At the r²SCAN level, the antiphase boundary on (110) in InP (F-43m) (after sliding sideways from the ideal structure) (remark: not checked against measurements) shows a fault energy of 474 mJ/m².
At the HSE06 on r²SCAN geometries level, the IDB* configuration of the (10-10) inversion domain boundary in BeO (beryllium oxide) (P63mc, no. 186) (εxx = εyy = +2%, with x and y in the plane) (remark: not checked against measurements) shows a fault energy of 118 mJ/m².
At the r²SCAN level, the ISF in Al0.25In0.75As (zinc blende, random alloy, (111) fault plane) (neglecting segregation) (remark: this method missed its lab check) shows a fault energy of 26.3 mJ/m².
According to PBEsol on r²SCAN geometries, the intrinsic stacking fault (ISF) on (111) in C (Fd-3m, no. 227) (biaxially compressed by 2% in the plane) (remark: not checked against measurements) has a fault energy of 134 mJ/m².
According to LDA on r²SCAN geometries, the IDB* configuration of the (10-10) inversion domain boundary in ZnS (zinc sulfide) (P63mc, no. 186) (after a lateral shift from the ideal structure) (remark: not checked against measurements) has a fault energy of 179 mJ/m².
At the PBEsol on r²SCAN geometries level, the I3 stacking fault, also called T2, on the (0001) plane in Sc (P63/mmc, no. 194) (remark: not checked against measurements) shows a fault energy of 158 mJ/m².
According to r²SCAN, the hexagonal stacking inclusion, four layers thick, on (111) in InSb (indium antimonide) (F-43m, no. 216) (for the pair of bounding faces) (remark: not checked against measurements) has a fault energy of 68.4 mJ/m² and a fault energy before relaxation of 69.6 mJ/m².
At the r²SCAN level, the intrinsic stacking fault (ISF) on (111) in SiC (F-43m, no. 216) (biaxially compressed by 2% in the plane) (remark: not checked against measurements) shows a fault energy of -4.6 mJ/m².
According to LDA on r²SCAN geometries, the antiphase boundary with (110) as its boundary plane in BAs (F-43m, no. 216) (laterally shifted from the ideal geometry, p = 2×10²⁰ cm⁻³) (remark: not checked against measurements) has a fault energy of 298 mJ/m².
At the r²SCAN with an RPA correction level, the coherent twin boundary on (111) in ZnSe (F-43m) (a rotation twin) (remark: not checked against measurements) shows a fault energy of 6.2 mJ/m².
According to PBEsol on r²SCAN geometries, the IDB* configuration of the (11-20) inversion domain boundary in ZnO (zinc oxide) (P63mc, no. 186) (remark: not checked against measurements) has a fault energy of 187 mJ/m².
At the r²SCAN level, the antiphase boundary with (110) as its boundary plane in ZnTe (zinc telluride) (F-43m, no. 216) (translated parallel to the fault from the ideal position, stretched 3% perpendicular to it at constant stress, mechanical work included) (remark: not checked against measurements) shows a fault energy of 1155 mJ/m².
At the RPBE on r²SCAN geometries level, the extrinsic SF on (0001) in Zr (P63/mmc, no. 194) (remark: not checked against measurements) shows a fault energy of 296 mJ/m².
At the HSE06 on r²SCAN geometries level, the antiphase boundary with (110) as its boundary plane in CdTe (cadmium telluride) (F-43m, no. 216) (after in-plane rigid-body translation from the ideal structure, free electron concentration 2×10²⁰ cm⁻³) (remark: not checked against measurements; the cell has little or no gap) shows a fault energy of 979 mJ/m².
At the r²SCAN level, the IDB* configuration of the (10-10) inversion domain boundary in InN (indium nitride) (P63mc, no. 186) (hole concentration 2×10²⁰ cm⁻³) (remark: not checked against measurements) shows a fault energy of 209 mJ/m².
At the PBEsol on r²SCAN geometries level, the antiphase boundary with (110) as its boundary plane in Ru-Al compound RuAl (Pm-3m, no. 221) (translation vector 1/2[1-11], after sliding laterally off the ideal structure, at a constant stress giving 3% elongation along the plane normal, with the work against it counted) (remark: the same calculation in r2SCAN missed its lab check) shows a fault energy of 401 mJ/m².